DFT results

Calculations on P4/mmm NbRu(101) on P42/mnm MgSb2O6(100) with r2SCAN+rVV10 (remark: this method failed a lab check: work of separation) yield a separation work of 3.97 J m⁻².